Relaxed structures from a DFT study of Al(dmap)(CH3) adsorbed on Al-terminated NiAl(100)

They can include metastable forms and reference structures, such as a clean host or a free molecule. Learned potentials proposed many of the starting structures, and made any amorphous part.

A slab (Al49C6H15NNi36O), relaxed in rev-vdW-DF2 with the first 48 atoms held:
108
Lattice="10.3862 0 0 -3.9947 9.5872 0 0 0 27.5" pbc="T T F"
Al 1.997 0.4 6
Al 5.992 1.198 6
Al -0.399 1.997 6
Al 3.595 2.796 6
Al 7.59 3.595 6
Al 1.198 4.394 6
Al 5.193 5.193 6
Al -1.198 5.992 6
Al 2.796 6.791 6
Al 6.791 7.59 6
Al 0.399 8.389 6
Al 4.394 9.188 6
Ni 0 0 7.44
Ni 3.995 0.799 7.44
Ni 7.989 1.598 7.44
Ni 1.598 2.397 7.44
Ni 5.593 3.196 7.44
Ni -0.799 3.995 7.44
Ni 3.196 4.794 7.44
Ni 7.19 5.593 7.44
Ni 0.799 6.392 7.44
Ni 4.794 7.19 7.44
Ni -1.598 7.989 7.44
Ni 2.397 8.788 7.44
Al 1.997 0.4 8.881
Al 5.992 1.198 8.881
Al -0.399 1.997 8.881
Al 3.595 2.796 8.881
Al 7.59 3.595 8.881
Al 1.198 4.394 8.881
Al 5.193 5.193 8.881
Al -1.198 5.992 8.881
Al 2.796 6.791 8.881
Al 6.791 7.59 8.881
Al 0.399 8.389 8.881
Al 4.394 9.188 8.881
Ni 0 0 10.321
Ni 3.995 0.799 10.321
Ni 7.989 1.598 10.321
Ni 1.598 2.397 10.321
Ni 5.593 3.196 10.321
Ni -0.799 3.995 10.321
Ni 3.196 4.794 10.321
Ni 7.19 5.593 10.321
Ni 0.799 6.392 10.321
Ni 4.794 7.19 10.321
Ni -1.598 7.989 10.321
Ni 2.397 8.788 10.321
Al 2.005 0.378 11.73
Al 6.002 1.214 11.746
Al -0.409 2.043 11.761
Al 3.623 2.813 11.751
Al 7.591 3.61 11.793
Al 1.177 4.403 11.789
Al 5.202 5.188 11.802
Al -1.195 5.976 11.792
Al 2.771 6.77 11.772
Al 6.799 7.57 11.781
Al 0.397 8.354 11.76
Al 4.385 9.2 11.753
Ni 0.005 0.063 13.104
Ni 3.987 0.783 13.118
Ni 1.661 2.362 13.141
Ni 3.178 4.777 13.246
Ni 4.773 7.188 13.171
Ni -1.577 7.958 13.238
Ni 2.381 8.784 13.157
Ni 7.983 1.633 13.252
Ni 5.634 3.209 13.287
Ni 7.204 5.577 13.328
Ni -0.874 4.01 13.367
Ni 0.779 6.373 13.369
Al 2.03 0.407 14.592
Al 5.942 1.148 14.55
Al -0.331 1.952 14.592
Al 3.612 2.749 14.595
Al 1.21 4.302 14.605
Al 2.826 6.824 14.626
Al 6.727 7.814 14.586
Al 0.41 8.445 14.62
Al 4.373 9.213 14.587
Al 5.108 5.177 14.746
Al -1.202 6.027 14.715
Al 7.549 3.515 14.828
Al 6.761 6.172 16.433
O -1.727 5.96 16.541
C 7.636 3.106 16.824
H 7.613 2.012 16.963
H 0.933 6.103 17.233
H 8.576 3.476 17.263
H 6.78 3.519 17.39
H -1 7.605 17.573
C -1.13 6.515 17.733
C 0.215 5.884 18.037
H -2.918 8.658 17.971
H 0.122 4.791 18.134
H 5.729 8.424 18.204
N 6.886 6.666 18.457
C 6.719 8.139 18.583
C -2.129 6.247 18.858
H 4.861 6.272 18.902
H 8.228 5.161 19.043
H 0.623 6.296 18.974
H 5.963 4.894 19.16
C 5.854 5.981 19.268
H 6.821 8.434 19.642
H -1.829 6.759 19.79
H 5.953 6.26 20.332

A slab (Al49C6H15NNi36O), relaxed in rev-vdW-DF2 with the first 48 atoms held:
108
Lattice="10.3862 0 0 -3.9947 9.5872 0 0 0 27.5" pbc="T T F"
Al 1.997 0.4 6
Al 5.992 1.198 6
Al -0.399 1.997 6
Al 3.595 2.796 6
Al 7.59 3.595 6
Al 1.198 4.394 6
Al 5.193 5.193 6
Al -1.198 5.992 6
Al 2.796 6.791 6
Al 6.791 7.59 6
Al 0.399 8.389 6
Al 4.394 9.188 6
Ni 0 0 7.44
Ni 3.995 0.799 7.44
Ni 7.989 1.598 7.44
Ni 1.598 2.397 7.44
Ni 5.593 3.196 7.44
Ni -0.799 3.995 7.44
Ni 3.196 4.794 7.44
Ni 7.19 5.593 7.44
Ni 0.799 6.392 7.44
Ni 4.794 7.19 7.44
Ni -1.598 7.989 7.44
Ni 2.397 8.788 7.44
Al 1.997 0.4 8.881
Al 5.992 1.198 8.881
Al -0.399 1.997 8.881
Al 3.595 2.796 8.881
Al 7.59 3.595 8.881
Al 1.198 4.394 8.881
Al 5.193 5.193 8.881
Al -1.198 5.992 8.881
Al 2.796 6.791 8.881
Al 6.791 7.59 8.881
Al 0.399 8.389 8.881
Al 4.394 9.188 8.881
Ni 0 0 10.321
Ni 3.995 0.799 10.321
Ni 7.989 1.598 10.321
Ni 1.598 2.397 10.321
Ni 5.593 3.196 10.321
Ni -0.799 3.995 10.321
Ni 3.196 4.794 10.321
Ni 7.19 5.593 10.321
Ni 0.799 6.392 10.321
Ni 4.794 7.19 10.321
Ni -1.598 7.989 10.321
Ni 2.397 8.788 10.321
Al 5.998 1.19 11.743
Al 3.592 2.796 11.743
Al 1.987 0.382 11.782
Al -0.388 1.983 11.783
Al 7.597 3.619 11.756
Al 1.201 4.392 11.759
Al 5.209 5.217 11.779
Al -1.21 5.997 11.797
Al 2.809 6.797 11.784
Al 6.774 7.594 11.794
Al 0.377 8.383 11.764
Al 4.405 9.175 11.781
Ni 4.017 0.824 13.191
Ni 7.979 1.617 13.178
Ni 1.625 2.403 13.213
Ni 5.588 3.178 13.159
Ni -0.77 3.993 13.248
Ni 3.21 4.779 13.186
Ni 0.791 6.378 13.225
Ni 2.364 8.797 13.211
Ni 7.205 5.642 13.321
Ni -1.664 7.954 13.309
Ni 4.802 7.198 13.373
Ni 6.393 9.556 13.353
Al 7.577 3.58 14.549
Al 2.049 0.438 14.598
Al 5.987 1.216 14.618
Al -0.394 2.007 14.637
Al 3.621 2.797 14.633
Al 1.252 4.377 14.627
Al 5.173 5.125 14.605
Al 2.761 6.777 14.64
Al 0.381 8.397 14.571
Al 4.319 9.244 14.596
Al -1.119 5.917 14.746
Al 6.766 7.59 14.773
O 7.05 7.559 16.658
Al -1.586 6.927 17.035
H 6.554 4.748 17.177
H 4.807 9.081 17.241
H 5.302 6.659 17.307
H -0.297 9.097 17.607
H 8.007 3.863 17.693
C 6.059 7.367 17.7
C 7.215 4.545 18.032
C 5.391 8.675 18.082
C -0.568 8.197 18.182
H 6.146 9.422 18.368
N 7.824 5.802 18.524
H 0.384 7.75 18.52
H 6.628 4.064 18.836
C 6.77 6.769 18.923
H 4.696 8.517 18.923
H -1.109 8.551 19.078
H -0.874 4.82 19.319
H -3.121 7.576 19.484
H 6.033 6.285 19.59
C -1.675 5.489 19.665
H -1.228 6.41 20.054
H 8.144 4.984 20.466

A slab (Al49C6H15NNi36O), relaxed in rev-vdW-DF2 with the first 48 atoms held:
108
Lattice="10.3862 0 0 -3.9947 9.5872 0 0 0 27.5" pbc="T T F"
Al 1.997 0.4 6
Al 5.992 1.198 6
Al -0.399 1.997 6
Al 3.595 2.796 6
Al 7.59 3.595 6
Al 1.198 4.394 6
Al 5.193 5.193 6
Al -1.198 5.992 6
Al 2.796 6.791 6
Al 6.791 7.59 6
Al 0.399 8.389 6
Al 4.394 9.188 6
Ni 0 0 7.44
Ni 3.995 0.799 7.44
Ni 7.989 1.598 7.44
Ni 1.598 2.397 7.44
Ni 5.593 3.196 7.44
Ni -0.799 3.995 7.44
Ni 3.196 4.794 7.44
Ni 7.19 5.593 7.44
Ni 0.799 6.392 7.44
Ni 4.794 7.19 7.44
Ni -1.598 7.989 7.44
Ni 2.397 8.788 7.44
Al 1.997 0.4 8.881
Al 5.992 1.198 8.881
Al -0.399 1.997 8.881
Al 3.595 2.796 8.881
Al 7.59 3.595 8.881
Al 1.198 4.394 8.881
Al 5.193 5.193 8.881
Al -1.198 5.992 8.881
Al 2.796 6.791 8.881
Al 6.791 7.59 8.881
Al 0.399 8.389 8.881
Al 4.394 9.188 8.881
Ni 0 0 10.321
Ni 3.995 0.799 10.321
Ni 7.989 1.598 10.321
Ni 1.598 2.397 10.321
Ni 5.593 3.196 10.321
Ni -0.799 3.995 10.321
Ni 3.196 4.794 10.321
Ni 7.19 5.593 10.321
Ni 0.799 6.392 10.321
Ni 4.794 7.19 10.321
Ni -1.598 7.989 10.321
Ni 2.397 8.788 10.321
Al 6.789 7.597 11.734
Al 4.386 9.197 11.734
Al 2.002 0.421 11.779
Al 5.982 1.21 11.768
Al -0.379 2.013 11.788
Al 3.601 2.798 11.786
Al 7.59 3.599 11.776
Al 1.206 4.393 11.78
Al 5.173 5.174 11.77
Al -1.188 5.971 11.759
Al 2.789 6.767 11.763
Al 0.403 8.388 11.769
Ni 4.795 7.208 13.147
Ni -1.603 7.965 13.141
Ni 10.357 -0.001 13.154
Ni 7.996 1.605 13.196
Ni 7.158 5.627 13.162
Ni 2.419 8.772 13.154
Ni 3.989 0.787 13.277
Ni 1.632 2.435 13.33
Ni 5.621 3.197 13.318
Ni -0.776 3.973 13.286
Ni 3.183 4.781 13.335
Ni 0.791 6.391 13.277
Al 1.943 0.288 14.619
Al 6.054 1.131 14.594
Al 3.683 2.775 14.646
Al 7.604 3.634 14.641
Al 5.214 5.264 14.614
Al -1.274 6.027 14.584
Al 2.834 6.84 14.603
Al 6.768 7.612 14.609
Al 0.4 8.38 14.645
Al 4.399 9.163 14.609
Al -0.482 1.903 14.713
Al 1.161 4.447 14.664
Al 1.406 2.356 16.393
O 3.284 2.611 16.469
H 0.792 5.477 16.58
C 1.08 4.449 16.884
H 4.835 1.397 17.096
C 4.031 2.02 17.545
H 0.227 4.167 17.527
H 1.995 4.6 17.477
H -3.113 9.271 17.61
H 3.069 0.111 17.66
H 5.425 3.642 17.76
C 3.089 1.036 18.259
N 1.674 1.522 18.318
C 4.695 3.102 18.383
C 0.758 0.358 18.469
H -0.28 0.717 18.478
H 3.98 3.841 18.771
H 5.234 2.649 19.23
H 3.448 0.792 19.274
H 2.103 3.32 19.374
H -3.015 9.411 19.409
C 1.458 2.441 19.458
H 0.411 2.771 19.462
H 1.674 1.922 20.407

A slab (Al49C6H15NNi36O), relaxed in rev-vdW-DF2 with the first 48 atoms held:
108
Lattice="10.3862 0 0 -3.9947 9.5872 0 0 0 27.5" pbc="T T F"
Al 1.997 0.4 6
Al 5.992 1.198 6
Al -0.399 1.997 6
Al 3.595 2.796 6
Al 7.59 3.595 6
Al 1.198 4.394 6
Al 5.193 5.193 6
Al -1.198 5.992 6
Al 2.796 6.791 6
Al 6.791 7.59 6
Al 0.399 8.389 6
Al 4.394 9.188 6
Ni 0 0 7.44
Ni 3.995 0.799 7.44
Ni 7.989 1.598 7.44
Ni 1.598 2.397 7.44
Ni 5.593 3.196 7.44
Ni -0.799 3.995 7.44
Ni 3.196 4.794 7.44
Ni 7.19 5.593 7.44
Ni 0.799 6.392 7.44
Ni 4.794 7.19 7.44
Ni -1.598 7.989 7.44
Ni 2.397 8.788 7.44
Al 1.997 0.4 8.881
Al 5.992 1.198 8.881
Al -0.399 1.997 8.881
Al 3.595 2.796 8.881
Al 7.59 3.595 8.881
Al 1.198 4.394 8.881
Al 5.193 5.193 8.881
Al -1.198 5.992 8.881
Al 2.796 6.791 8.881
Al 6.791 7.59 8.881
Al 0.399 8.389 8.881
Al 4.394 9.188 8.881
Ni 0 0 10.321
Ni 3.995 0.799 10.321
Ni 7.989 1.598 10.321
Ni 1.598 2.397 10.321
Ni 5.593 3.196 10.321
Ni -0.799 3.995 10.321
Ni 3.196 4.794 10.321
Ni 7.19 5.593 10.321
Ni 0.799 6.392 10.321
Ni 4.794 7.19 10.321
Ni -1.598 7.989 10.321
Ni 2.397 8.788 10.321
Al -0.39 1.998 11.742
Al 7.582 3.607 11.74
Al 1.998 0.402 11.766
Al 5.985 1.177 11.761
Al 3.59 2.805 11.784
Al 1.207 4.41 11.776
Al 5.185 5.201 11.788
Al -1.184 6 11.764
Al 2.811 6.784 11.784
Al 6.781 7.585 11.787
Al 0.402 8.388 11.795
Al 4.382 9.165 11.773
Ni 8.001 1.623 13.14
Ni 10.373 0.017 13.198
Ni 1.58 2.397 13.216
Ni 5.611 3.17 13.193
Ni -0.823 3.974 13.183
Ni 7.212 5.579 13.219
Ni -1.592 8.004 13.242
Ni 3.981 0.803 13.268
Ni 3.195 4.812 13.326
Ni 0.848 6.429 13.296
Ni 2.372 8.738 13.284
Ni 4.786 7.181 13.357
Al 1.951 0.421 14.63
Al 6.032 1.198 14.58
Al -0.424 2.003 14.624
Al 3.599 2.794 14.645
Al 7.599 3.574 14.617
Al 1.145 4.362 14.592
Al 5.256 5.135 14.632
Al -1.183 5.98 14.569
Al 6.815 7.601 14.642
Al 4.395 9.262 14.586
Al 2.813 6.783 14.72
Al 0.329 8.461 14.762
O 2.574 6.819 16.588
H 4.575 7.148 17.02
Al 0.857 7.465 17.061
H 5.718 0.825 17.37
H 3.587 9.181 17.403
H -0.763 5.521 17.597
C 3.616 7.055 17.568
H 4.048 4.983 17.928
C -0.208 6.245 18.215
C 3.336 8.433 18.175
C 5.532 0.481 18.398
C 3.718 5.861 18.505
N 1.892 8.63 18.514
H 4.463 0.611 18.618
H -0.967 6.809 18.786
H 0.385 5.658 18.936
H 2.754 5.609 18.967
H 6.131 1.084 19.102
H 3.97 8.628 19.059
H 4.459 6.055 19.296
C 1.612 8.2 19.906
H 1.886 7.151 20.047
H 0.541 8.315 20.114
H 2.188 8.825 20.611

A slab (Al49C6H15NNi36O), relaxed in rev-vdW-DF2 with the first 48 atoms held:
108
Lattice="10.3862 0 0 -3.9947 9.5872 0 0 0 27.5" pbc="T T F"
Al 1.997 0.4 6
Al 5.992 1.198 6
Al -0.399 1.997 6
Al 3.595 2.796 6
Al 7.59 3.595 6
Al 1.198 4.394 6
Al 5.193 5.193 6
Al -1.198 5.992 6
Al 2.796 6.791 6
Al 6.791 7.59 6
Al 0.399 8.389 6
Al 4.394 9.188 6
Ni 0 0 7.44
Ni 3.995 0.799 7.44
Ni 7.989 1.598 7.44
Ni 1.598 2.397 7.44
Ni 5.593 3.196 7.44
Ni -0.799 3.995 7.44
Ni 3.196 4.794 7.44
Ni 7.19 5.593 7.44
Ni 0.799 6.392 7.44
Ni 4.794 7.19 7.44
Ni -1.598 7.989 7.44
Ni 2.397 8.788 7.44
Al 1.997 0.4 8.881
Al 5.992 1.198 8.881
Al -0.399 1.997 8.881
Al 3.595 2.796 8.881
Al 7.59 3.595 8.881
Al 1.198 4.394 8.881
Al 5.193 5.193 8.881
Al -1.198 5.992 8.881
Al 2.796 6.791 8.881
Al 6.791 7.59 8.881
Al 0.399 8.389 8.881
Al 4.394 9.188 8.881
Ni 0 0 10.321
Ni 3.995 0.799 10.321
Ni 7.989 1.598 10.321
Ni 1.598 2.397 10.321
Ni 5.593 3.196 10.321
Ni -0.799 3.995 10.321
Ni 3.196 4.794 10.321
Ni 7.19 5.593 10.321
Ni 0.799 6.392 10.321
Ni 4.794 7.19 10.321
Ni -1.598 7.989 10.321
Ni 2.397 8.788 10.321
Al 6.015 1.201 11.732
Al 2.786 6.776 11.744
Al 0.391 8.359 11.748
Al 1.979 0.417 11.796
Al -0.381 2 11.795
Al 3.548 2.787 11.76
Al 7.613 3.595 11.783
Al 1.183 4.385 11.795
Al 5.18 5.197 11.752
Al -1.19 5.982 11.803
Al 6.802 7.622 11.771
Al 4.425 9.204 11.756
Ni 4.047 0.756 13.148
Ni 5.536 3.168 13.101
Ni 2.397 8.799 13.106
Ni 8.035 1.598 13.245
Ni 3.163 4.788 13.241
Ni 7.186 5.608 13.172
Ni 4.795 7.205 13.159
Ni -1.586 8.012 13.238
Ni -0.779 3.981 13.344
Ni 0.801 6.349 13.284
Ni 0.006 0.028 13.38
Ni 1.555 2.456 13.374
Al 2.822 6.857 14.547
Al 2.083 0.416 14.628
Al 5.998 1.164 14.59
Al 3.663 2.754 14.588
Al 7.353 3.563 14.595
Al 5.161 5.202 14.585
Al 6.78 7.548 14.616
Al 0.448 8.392 14.597
Al 4.331 9.158 14.586
Al -0.423 1.982 14.746
Al -1.213 6.081 14.746
Al 1.259 4.464 14.82
Al -1.51 4.181 16.436
O -0.595 2.507 16.572
C 1.691 4.594 16.804
H 2.751 4.882 16.91
H 1.573 3.629 17.321
H 1.091 5.365 17.317
H 0.403 0.064 17.357
H 5.015 9.563 17.417
C 9.898 0.417 17.896
C -0.555 1.93 17.894
H 6.361 3.793 18.006
H 7.699 1.958 18.128
H 0.351 2.326 18.393
N 8.43 3.901 18.446
H 6.94 5.402 18.501
C 8.574 2.427 18.609
C 7.029 4.325 18.697
H 9.955 0.051 18.934
H -1.126 5.717 19.128
H -0.005 4.337 19.172
C -1.043 4.644 19.346
H 8.583 2.158 19.681
H 6.75 4.112 19.743
H -1.314 4.457 20.399
